Calculated properties

With DFT-r2SCAN, we obtain for Sn<sub>6</sub>SiO<sub>8</sub> [I-4m2] a unit cell dimension a of 7.325 Å and a lattice constant c of 10.36 Å.

Calculations on MgMo<sub>2</sub>Ni<sub>2</sub>Rh [I4mm] with MACE-MPA-0 (machine-learned potential) yield a mean atomic volume of 13.9 Å³ per atom.

Calculations on the (100) surface of CaMnF6 [C2/m] (11.7 Å film) with DFT-r2SCAN yield a surface energy γ of 0.34 J/m².

Calculations on the (11-20) surface of V2CGe [R3m] (4.4 Å film) with HSE12s yield a work function Φ of 4.12 eV.

With PBEsol+DMFT, we obtain for V5Si3 [P63/mcm] a maximum dynamically screened moment of a d shell in the paramagnetic state of 0.470 Bohr magnetons and a largest instantaneous d-shell magnetic moment of 1.950 Bohr magnetons.

With WC, we obtain for the (10-11) face of NbCu<sub>2</sub> [P6/mmm] (d<sub>slab</sub> = 10.5 Å) (remark: doubtful: it includes the strain energy of another functional's geometry) a surface energy γ of 2.48 J/m².

With HSE03, we obtain for Al<sub>2</sub>SiSe [I-42d] a theoretical band gap of 1.63 eV.

With HSEsol, we obtain for a (1 0 0) slab of monoclinic N4RuTiZr2 [P21/m] (film thickness 10.2 Å) a density of states N(E) averaged over approximately E<sub>F</sub> ± 0.2 eV of 0.199 states/eV per atom.

With r2SCAN+SOC, we obtain for a neutral H interstitial in BaAg<sub>10</sub>Zn<sub>2</sub> [P-1] (26-site supercell) a density of states N(E) averaged over approximately E<sub>F</sub> ± 0.4 eV of 0.292 states/eV per atom.

With DFT-r2SCAN, we obtain for Rb<sub>4</sub>CuAu<sub>3</sub>O<sub>8</sub> [Cm] a ΔH<sub>mix</sub> relative to RbCuO<sub>2</sub> (Cmcm) and RbAuO<sub>2</sub> (Cmcm) of 5.646 meV per atom.

With vdW-DF2, we obtain for Ba<sub>2</sub>V<sub>5</sub>O<sub>9</sub> [P4/mmm] a density of states N(E) averaged over approximately E<sub>F</sub> ± 0.4 eV of 0.402 states/eV per atom.

With DFT (LDA), we obtain for a (010) slab of CrRh<sub>2</sub> (~14 Å thick ({10-10} of the parent hexagonal lattice)) a theoretical band gap of 0.00 eV.

Calculations on a (010) slab of MnFe<sub>3</sub>Co (roughly 8 angstroms thick, using the ordered phase's crystallographic axes, outermost manganese atoms replaced by nickel) with DFT-r2SCAN yield a theoretical band gap of 0.00 eV.

With optPBE-vdW, we obtain for ZrAu2Al [Fm-3m] (remark: doubtful: it includes the strain energy of another functional's geometry) a formation energy from the elements of -0.55 eV per atom.

With DFT-r2SCAN, we obtain for Ti4Ga5Sn [P4/m] a unit cell dimension a of 6.358 Å and a lattice constant c of 4.012 Å.

Calculations on the (010) face of HfPtSi<sub>2</sub> [Pmn2<sub>1</sub>] (d<sub>slab</sub> = 5.7 Å) with DFT-PBEsol yield a work function Φ of 4.58 eV.

With DFT-r2SCAN, we obtain for a neutral Au-site vacancy (next to 4 O) in AuO [C2/c] (32-site supercell) an average displacement of first-nearest-neighbor atoms away from the defect site of 0.293 Å and a maximum change in position of a host atom of 0.534 Å.

Calculations on the (010) face of Y<sub>5</sub>ZrSb<sub>6</sub> [C2/m] (d<sub>slab</sub> = 6.4 Å) with DFT-HSE06 yield a work function Φ of 3.50 eV.

Calculations on the (100) surface of SrIrSi [P4/nmm] (6.1 Å film) with HSEsol (remark: doubtful: it includes the strain energy of another functional's geometry) yield a surface energy γ of 1.26 J/m².

With rev-vdW-DF2, we obtain for Y<sub>5</sub>P<sub>4</sub>Sb [R-3m] a density of states N(E) averaged over approximately E<sub>F</sub> ± 0.2 eV of 0.160 states/eV per atom.

Calculations on the (110) surface of TiCoNiZn [F-43m] (8.1 Å film) with DFT-HSE06 (remark: doubtful: it includes the strain energy of another functional's geometry) yield a surface energy γ of 2.02 J/m².

Calculations on the (010) face of HT-TiPtGe (d<sub>slab</sub> = 5.8 Å) with DFT-HSE06 yield a work function Φ of 4.57 eV.

Calculations on Ni<sub>3</sub>Cu<sub>4</sub> [R3m] with TM (remark: doubtful: it includes the strain energy of another functional's geometry) yield a formation energy from the elements of 0.02 eV per atom.

With PET-MAD-S 1.6 (machine-learned potential), we obtain for the (100) face of MgLaY [I4mm] (d<sub>slab</sub> = 5.6 Å) a surface energy γ of 0.93 J/m².

Calculations on MgZn<sub>4</sub>O<sub>5</sub> [Immm] with DFT-r2SCAN yield a unit cell dimension a of 3.012 Å, a cell length b of 4.254 Å and a lattice constant c of 15.04 Å.

With DFT-r2SCAN, we obtain for a neutral Lu-site vacancy in Cs<sub>2</sub>Lu<sub>2</sub>Bi<sub>2</sub>S [I4/mmm] (35-site supercell) a maximum change in position of a host atom of 0.468 Å.

Calculations on Ta2MoGe2Si4 [C2] with MACE-MPA-0 (machine-learned potential) yield a bulk modulus B<sub>0</sub> of 230 GPa.

With DFT-PBEsol, we obtain for Be<sub>4</sub>Zn<sub>3</sub>CdS<sub>2</sub>Te<sub>6</sub> [Fmm2] an electron band mass of 0.26 mₑ.

With DFT-r2SCAN, we obtain for a neutral N-site vacancy (site 1 of 7) in Sc<sub>4</sub>In<sub>2</sub>AlN<sub>7</sub> [Imm2] (28-site supercell) an average displacement of first-nearest-neighbor atoms away from the defect site of 0.042 Å and a maximum change in position of a host atom of 0.123 Å.

Calculations on LaAu<sub>4</sub>ZnAl<sub>2</sub> [R-3m] with DFT-HSE06 yield a density of states N(E) averaged over approximately E<sub>F</sub> ± 0.4 eV of 0.336 states/eV per atom.

Calculations on neutral antisite Pd on the Cu sublattice in Hf<sub>4</sub>PdCu [P4/mmm] (54-atom cell, chemical potentials of the pure elements) with PET-OMAD-S (machine-learned potential) yield an E<sub>form</sub> of -1.14 eV.

With mBEEF, we obtain for Ba8Sr6Ir [R-3] (remark: doubtful: it includes the strain energy of another functional's geometry) a formation energy from the elements of -0.07 eV per atom.